[harmonic transition-state theory on optB88-vdW//rev-vdW-DF2] the reaction CH3CH2I* → CH2CH2I* + H* on Ru(0001) precovered with 1.3 hfac per nm², 1.59 nm² cell, hfac: hexafluoroacetylacetonate (remark: the same calculation in rev-vdW-DF2 missed its lab check on clean surfaces' barriers; any barrier to entering the layer is left out; may be too fast, as any rise to the separated fragments isn't counted; a reactant or product has no intact minimum; further bonds break past the saddle): log10 of the reactive uptake coefficient at 300 °C, excluding site blocking by the layer = 0.0
[harmonic transition-state theory on r2SCAN+rVV10//rev-vdW-DF2] the reaction Mo((CH3)3CN)2Cl2* → Mo((CH3)3CN)2Cl* + Cl* on Mo(110) precovered with 24.0 B per nm², 1.75 nm² cell (remark: the same calculation in rev-vdW-DF2 missed its lab check on clean surfaces' barriers; the barrier may be far too high, as the path may not begin at the reactant's lowest pose; the search may have missed a lower arrangement of the layer; no saddle was found on the path; may be too fast, as any rise to the separated fragments isn't counted): base-10 logarithm of the reactive sticking coefficient at 300 °C = 0.0
[harmonic transition-state theory on optB88-vdW//rev-vdW-DF2] the reaction Rh(cod)(Cp)* → Rh(Cp)* + cod* on Rh(111) precovered with 7.6 CO per nm², 1.57 nm² cell, cod: 1,5-cyclooctadiene (remark: the same calculation in rev-vdW-DF2 missed its lab check on clean surfaces' barriers; the barrier may be too high, as the path starts above the reactants' lowest state; any barrier to entering the layer is left out; DFT didn't follow the whole path; may be too fast, as any rise to the separated fragments isn't counted): log10 of the reactive uptake coefficient at 300 °C, excluding site blocking by the layer = -1.9
[harmonic transition-state theory on RPBE//rev-vdW-DF2] Ti(CH3CH(CH3)O)4* → Ti(CH3CH(CH3)O)3* + CH3CH(CH3)O* over Si-terminated C54 TiSi2(111) at 4.4 preadsorbed I per nm², surface cell area 1.82 nm² (remark: the surface itself rearranges; the layer rearranges into a higher form than its reference, and a lower one may exist; any barrier to entering the layer is left out; only an estimate, as no saddle converged; may be too fast, as any rise to the separated fragments isn't counted): log10 of the reactive uptake coefficient at 300 °C, excluding site blocking by the layer = -40.0